DFT results

Task: estimate the GFN1-xTB (tight binding) result for beta-titanium.
Answer: energy relative to hcp 132.6 meV atom⁻¹